DFT results

| compound | system | method | remark | result |
|---|---|---|---|---|
| α-cristobalite SiO2(101) with 4.9 Q³ silanols/nm² | surface O atom (bonded to Si, and to Hf of the adsorbate; 0.2 Å above the adsorbate-free surface's top heavy atom) beside reacted Hf(NEt2)4 (turned into C16H41HfN4 (with H from the slab, on O)), adsorption density 0.61 nm⁻² | r2SCAN ΔSCF on r2SCAN+rVV10 geometries | its lab check passed, but had no case like this; other products may be lower | O 1s core ionization energy (relative to the vacuum level of the surface with no adsorbate, calibrated using one experimental peak) 535.45 eV; oxygen 1s core-electron binding energy shift (ΔCEBE) from the same level in the substrate -2.52 eV; initial-state component of the O 1s binding energy shift with respect to the substrate line -1.78 eV; core-hole screening contribution to the O 1s BE shift relative to the substrate signal -0.74 eV |
| hydroxylated monoclinic HfO2(-111), with 2.3 terminal OH and 2.3 bridging OH per nm² | surface O atom (bonded to Hf, and to Mo of the adsorbate; accepting an H bond from O; 0.1 Å above the adsorbate-free surface's top heavy atom) beside the adsorbed product of the step O-H* + MoO2Cl2 → O-MoO2Cl* + HCl, coverage 0.76 per nm² | r2SCAN ΔSCF on r2SCAN+rVV10 geometries | its lab check passed, but had no case like this; the product may have lower forms | O 1s core ionization energy (relative to the vacuum level of the surface with no adsorbate, calibrated using one experimental peak) 536.30 eV; oxygen 1s core-electron binding energy shift (ΔCEBE) from the same level in the substrate 1.10 eV; initial-state component of the O 1s binding energy shift with respect to the substrate line 1.32 eV; core-hole screening contribution to the O 1s BE shift relative to the substrate signal -0.22 eV |
| hydroxylated (0001) surface of α-Al2O3 with a bridging OH density of 15.3 nm⁻² | surface O atom (bonded to 2 Al, and to Hf of the adsorbate; accepting an H bond from O; level with the adsorbate-free surface's top heavy atom) beside the adsorbed product of the step O-HfCl3* + H2O → O-HfCl2(OH)* + HCl (earlier: HfCl4 binds at O-H and loses Cl as HCl), adsorption density 0.73 nm⁻² | HSE06 ΔSCF on r2SCAN+rVV10 geometries | its lab check passed, but had no case like this; the product may have lower forms | O 1s core ionization energy (relative to the vacuum level of the surface with no adsorbate, calibrated using one experimental peak) 534.05 eV; oxygen 1s core-electron binding energy shift (ΔCEBE) from the same level in the substrate -0.10 eV |
| OH-terminated amorphous InGaZnO4 (6.9 OH nm⁻²) | surface O atom (bonded to Zn, and to W of the adsorbate; 0.3 Å below the adsorbate-free surface's top heavy atom) beside intact adsorbed WF6, adsorption density 0.86 nm⁻² | HSE06 ΔSCF on r2SCAN+rVV10 geometries | its lab check passed, but had no case like this; one small patch, and a learned potential made the glass; the surface is metastable, as it has a lower form; a bond of the surface opens | O 1s core ionization energy (relative to the vacuum level of the surface with no adsorbate, calibrated using one experimental peak) 536.38 eV; oxygen 1s core-electron binding energy shift (ΔCEBE) from the same level in the substrate 1.84 eV |